Calculated properties

compound; case; theory; remark; log10 of the rate constant in s⁻¹ from the adsorbed state at 100 °C; log10 of the rate constant in s⁻¹ from the adsorbed state at 200 °C; log10 of the rate constant in s⁻¹ from the adsorbed state at 300 °C; log10 of the rate constant in s⁻¹ from the adsorbed state at 400 °C
α-cristobalite SiO2(101) with 4.9 single silanols per nm²; "reaction O-VOCl2* + H2O + H2O → O-VOCl(OH)* + HCl + H2O (co-reactant's ligand exchange; following O-H* + VOCl3 → O-VOCl2* + HCl; the grafted V is bonded to one O of the surface), 1.63 nm² cell"; transition-state theory on ωB97M-V//r2SCAN+rVV10; "r2SCAN+rVV10 missed its lab check on barriers; the products lie above the transition state"; 4.1; 6.0; 7.3; 8.1